DFT results

HSE06 gives a Ga(Si) center (site 4 of 4) in C₅Si₄W (space group R3m, No. 160) (site fraction 1/16) (remark: doubtful: the cells may differ in a second way, such as a distortion that only some of them made, so their differences needn't come from the stated change) a substitution energy of 1.73 eV.
PBEsol predicts that Pb substituting for Ag in CsAgO (space group I4/mmm) (1 in 12) has a substitution energy of 0.44 eV.
BEEF-vdW gives a Co(Tl) center (site 1 of 2) in Cl₆RbScTl₂ (space group R3, No. 146) (site fraction 1/6) (remark: doubtful: it includes the strain energy of another functional's geometry) a substitution energy of 3.01 eV.
optB86b-vdW predicts that an In(Al) center in AlLaZn (space group P4/nmm, No. 129) (site fraction 1/8) (remark: doubtful: it includes the strain energy of another functional's geometry) has a substitution energy of 0.16 eV.
r2SCAN predicts that a Zn(Pt) center in BPtRh₂Sc (space group P2/m, No. 10) (site fraction 1/6) has a substitution energy of 1.56 eV.
PBEsol gives a Ni(Rh) center in Mg₂RhSn (space group P6₃/mmc, No. 194) (site fraction 1/8) a substitution energy of 0.66 eV.
optPBE-vdW predicts that As substituting for Se (next to 1 Cu and 2 Sb) in BaCu2Sb2Se6 (space group P-1) (1 in 18) (remark: doubtful: it includes the strain energy of another functional's geometry) has a substitution energy of 1.19 eV.
r2SCAN+rVV10 predicts that a Sn(Zn) center (site 1 of 5) in CuZn₁₅ (space group P6̄m2, No. 187) (site fraction 1/45) (remark: doubtful) has a substitution energy of 1.51 eV.
r2SCAN gives Cd substituting for Sb (3-fold site) in stibnite Sb2S3 (space group Pnma) (1 in 16) (remark: doubtful: it includes the strain energy of another functional's geometry) a substitution energy of 0.37 eV.
PBEsol gives Zn substituting for Au in HfAuIn (space group Cmcm) (1 in 10) a substitution energy of 0.99 eV.
PBEsol predicts that a Sn(In) center (next to 1 As and 3 Sb) in AlAsInSb (space group P3m1, No. 156) (site fraction 1/8) (remark: doubtful) has a substitution energy of 0.58 eV.
rVV10 gives a Bi(S) center in 1T-titanium(IV) sulfide (space group P3̄m1, No. 164) (site fraction 1/18) a substitution energy of 2.21 eV.